1. Mg1 Ni1 O3 (R-3): GGA-PBEsol (remark: doubtful) conduction-band effective mass 3.76 m_0
2. Hg4 S1 Se3 (Pm): LDA conduction-band effective mass 0.30 m_0
3. Al2 As3 Ga3 P2 (Cm): WC (remark: doubtful) conduction-band effective mass 0.11 m_0
4. Mg6 Ni1 O8 (Fm-3m): r²SCAN conduction-band effective mass 1.00 m_0